Computed values

## WCl5 on an initially clean (111) surface of CoSi2, topmost layers Si-Co-Si, 0.91 intact molecules per nm²
rev-vdW-DF2 results
remark: at best metastable, as a reacted form is lower in r2SCAN+rVV10
closest bonding distance of adsorbate W to surface Co: 2.45 angstrom

## WOCl4 adsorbate on the clean (0001) surface of cobalt, 1.19 intact molecules per nm²
r2SCAN+rVV10 results
remark: partly dissociated, with a bond stretched by over 18%; at best metastable, as a reacted form is lower in r2SCAN+rVV10
closest bonding distance of adsorbate W to surface Co: 2.52 angstrom
closest bonding distance of adsorbate Cl to surface Co: 2.31 angstrom
closest bonding distance of adsorbate O to surface Co: 2.08 angstrom
largest W-Cl bond length change upon adsorption: 0.536 angstrom
largest W-O bond length change upon adsorption: 0.058 angstrom